r2SCAN+U predicts that MnV2O5 [Cmcm] (temperature: 600 K) has a κL along a of 4.9 W/mK, a lattice thermal conductivity along the b axis of 4.8 W/mK and a lattice thermal conductivity along the c axis of 4.9 W/mK.
r2SCAN+U predicts that aeschynite-type YCrWO6 (temperature: 300 K) has a κL of 8.3 W/mK, a lattice thermal conductivity κ_pure of isotopically pure material of 8.4 W/mK, a lattice thermal conductivity κL for 100 nm grains of 4.9 W/mK, a lattice thermal diffusivity αL of 3.1 mm²/s, a constant-volume heat capacity of 2.67 MJ/(m³ K) and a heat-capacity-weighted anharmonic phonon linewidth as a percentage of frequency of 1.2.
r²SCAN predicts that GeSiS4 [I-4] (temperature: 600 K) has a κL of 4.3 W/mK, a lattice thermal conductivity κ_pure of isotopically pure material of 4.3 W/mK, a lattice thermal conductivity κL for 100 nm grains of 3.1 W/mK, a lattice thermal diffusivity αL of 2.5 mm²/s, a constant-volume heat capacity of 1.70 MJ/(m³ K) and a heat-capacity-weighted anharmonic phonon linewidth as a percentage of frequency of 1.8.
r²SCAN predicts that BeAl2SiN4 [I-42m] (at 300 K) has a κL along a of 100 W/mK, a lattice thermal conductivity along the b axis of 100 W/mK and a lattice thermal conductivity along the c axis of 120 W/mK.
r²SCAN gives Y4N2Se2S [C2/m] (temperature: 300 K) a κL along a of 5.7 W/mK, a lattice thermal conductivity along the b axis of 8.6 W/mK and a lattice thermal conductivity along the c axis of 5.4 W/mK.
r²SCAN gives stannite Cu2ZnGeS4 [I-42m] (temperature: 600 K) a κL along a of 4.1 W/mK, a lattice thermal conductivity along the b axis of 4.1 W/mK and a lattice thermal conductivity along the c axis of 3.6 W/mK.
r²SCAN predicts that Mg2GaSbO6 [R3] (temperature: 600 K) has a κL of 5.7 W/mK, a lattice thermal conductivity κ_pure of isotopically pure material of 5.7 W/mK, a lattice thermal conductivity κL for 100 nm grains of 4.1 W/mK, a lattice thermal diffusivity αL of 1.5 mm²/s, a constant-volume heat capacity of 3.66 MJ/(m³ K) and a heat-capacity-weighted anharmonic phonon linewidth as a percentage of frequency of 2.8.
r²SCAN gives TiFeRhGa [F-43m] (temperature: 600 K) a κL of 9.5 W/mK, a lattice thermal conductivity κ_pure of isotopically pure material of 9.8 W/mK, a lattice thermal conductivity κL for 100 nm grains of 7.6 W/mK, a lattice thermal diffusivity αL of 3.1 mm²/s, a constant-volume heat capacity of 3.09 MJ/(m³ K) and a heat-capacity-weighted anharmonic phonon linewidth as a percentage of frequency of 0.73.
r2SCAN+rVV10 predicts that ZnMnAl4Se8 [P-4] (temperature: 300 K) has a κL along a of 6.5 W/mK, a lattice thermal conductivity along the b axis of 6.5 W/mK and a lattice thermal conductivity along the c axis of 7.4 W/mK.
r²SCAN predicts that GdNiBi [F-43m] (temperature: 600 K) has a κL of 3.8 W/mK, a lattice thermal conductivity κ_pure of isotopically pure material of 3.8 W/mK, a lattice thermal conductivity κL for 100 nm grains of 3.1 W/mK, a lattice thermal diffusivity αL of 2.1 mm²/s, a constant-volume heat capacity of 1.80 MJ/(m³ K) and a heat-capacity-weighted anharmonic phonon linewidth as a percentage of frequency of 2.1.
r²SCAN predicts that Bi(SeO3)Cl [Pnma] (at 300 K) has a κL of 1.0 W/mK, a lattice thermal conductivity κ_pure of isotopically pure material of 1.0 W/mK, a lattice thermal conductivity κL for 100 nm grains of 0.93 W/mK, a lattice thermal diffusivity αL of 0.56 mm²/s, a constant-volume heat capacity of 1.84 MJ/(m³ K) and a heat-capacity-weighted anharmonic phonon linewidth as a percentage of frequency of 6.2.
r²SCAN predicts that SrPt(BO3)2 [R-3] (at 600 K) has a κL along a of 6.0 W/mK, a lattice thermal conductivity along the b axis of 6.0 W/mK and a lattice thermal conductivity along the c axis of 2.7 W/mK.
r²SCAN gives CaRu2O6 [P-31m] (at 300 K) a κL along a of 10 W/mK, a lattice thermal conductivity along the b axis of 10 W/mK and a lattice thermal conductivity along the c axis of 4.7 W/mK.
r2SCAN+U gives Mn2Ta2O7 [C2/m] (at 300 K) a κL of 2.0 W/mK, a lattice thermal conductivity κ_pure of isotopically pure material of 2.0 W/mK, a lattice thermal conductivity κL for 100 nm grains of 1.8 W/mK, a lattice thermal diffusivity αL of 0.90 mm²/s, a constant-volume heat capacity of 2.26 MJ/(m³ K) and a heat-capacity-weighted anharmonic phonon linewidth as a percentage of frequency of 6.7.
r2SCAN+rVV10 gives MnIn2Se2S2 [C2] (temperature: 300 K) a κL along a of 4.3 W/mK, a lattice thermal conductivity along the b axis of 5.2 W/mK and a lattice thermal conductivity along the c axis of 4.4 W/mK.
r²SCAN predicts that PrGaO3 [Pnma] (at 600 K) has a κL along a of 2.8 W/mK, a lattice thermal conductivity along the b axis of 3.1 W/mK and a lattice thermal conductivity along the c axis of 3.4 W/mK.
r²SCAN gives Y3NiAlS7 [P63] (temperature: 300 K) a κL along a of 1.6 W/mK, a lattice thermal conductivity along the b axis of 1.6 W/mK and a lattice thermal conductivity along the c axis of 2.8 W/mK.
r2SCAN+rVV10 gives Y4OsBr4 [C2/c] (temperature: 300 K) a κL along a of 1.2 W/mK, a lattice thermal conductivity along the b axis of 1.2 W/mK and a lattice thermal conductivity along the c axis of 2.8 W/mK.
r2SCAN+rVV10 predicts that Ga2Te2S [Cc] (temperature: 600 K) has a κL along a of 1.8 W/mK, a lattice thermal conductivity along the b axis of 1.7 W/mK and a lattice thermal conductivity along the c axis of 2.4 W/mK.
r2SCAN+U predicts that NiTa2Te2O10 [P-1] (temperature: 600 K) has a κL of 2.5 W/mK, a lattice thermal conductivity κ_pure of isotopically pure material of 2.5 W/mK, a lattice thermal conductivity κL for 100 nm grains of 2.1 W/mK, a lattice thermal diffusivity αL of 0.81 mm²/s, a constant-volume heat capacity of 3.04 MJ/(m³ K) and a heat-capacity-weighted anharmonic phonon linewidth as a percentage of frequency of 4.7.
r²SCAN gives Ca3AlP3 [Cmce] (temperature: 300 K) a κL of 2.9 W/mK, a lattice thermal conductivity κ_pure of isotopically pure material of 2.9 W/mK, a lattice thermal conductivity κL for 100 nm grains of 2.0 W/mK, a lattice thermal diffusivity αL of 1.8 mm²/s, a constant-volume heat capacity of 1.60 MJ/(m³ K) and a heat-capacity-weighted anharmonic phonon linewidth as a percentage of frequency of 1.9.
r²SCAN gives hexagonal Mn5Si3 (temperature: 600 K) (remark: metallic, and in good metals electrons carry most of the heat; the lattice part leaves out scattering by electrons, so may be too high) a κL of 4.1 W/mK, a lattice thermal conductivity κ_pure of isotopically pure material of 4.1 W/mK, a lattice thermal conductivity κL for 100 nm grains of 3.4 W/mK, a lattice thermal diffusivity αL of 1.3 mm²/s, a constant-volume heat capacity of 3.16 MJ/(m³ K) and a heat-capacity-weighted anharmonic phonon linewidth as a percentage of frequency of 2.4.
r²SCAN predicts that Mn2CrSe3S [Cm] (temperature: 600 K) (remark: metallic, and in good metals electrons carry most of the heat; the lattice part leaves out scattering by electrons, so may be too high) has a κL of 1.0 W/mK, a lattice thermal conductivity κ_pure of isotopically pure material of 1.1 W/mK, a lattice thermal conductivity κL for 100 nm grains of 0.95 W/mK, a lattice thermal diffusivity αL of 0.51 mm²/s, a constant-volume heat capacity of 2.06 MJ/(m³ K) and a heat-capacity-weighted anharmonic phonon linewidth as a percentage of frequency of 6.5.
r²SCAN gives Sn7GeO16 [Immm] (temperature: 300 K) a κL along a of 25 W/mK, a lattice thermal conductivity along the b axis of 25 W/mK and a lattice thermal conductivity along the c axis of 29 W/mK.